First-principles data

When a surface Y atom (bonded to 5 O, and to O of the adsorbate; 1.4 Å below the adsorbate-free surface's top heavy atom) beside reacted acetylacetone (enol) (split into C5H7O2 (on Y) and H (on O)) on fluorinated bixbyite Y2O3(111) at a bridging F coverage of 3.1 nm⁻² (adsorption density 0.52 nm⁻²) is calculated with r2SCAN ΔSCF on r2SCAN+rVV10 geometries (remark: its lab check passed, but had no case like this; its calibration, in a metal, may not carry over; other products may be lower; less sure for a transition metal in a compound), the Y 3d5/2 binding energy (referenced to the vacuum level of the adsorbate-free surface, calibrated to one measured line) is 161.37 eV.